r2SCAN predicts that Sc3TiNi4 (space group P4/mmm) has a colour CIELAB (L*) of 66, a colour CIELAB (a*) of 4, a colour CIELAB (b*) of -6 and a colour CIELAB (C*) of 7.

r2SCAN predicts that AuMg2Ge (space group Pmmn) has a volume of 18 Å³ per atom.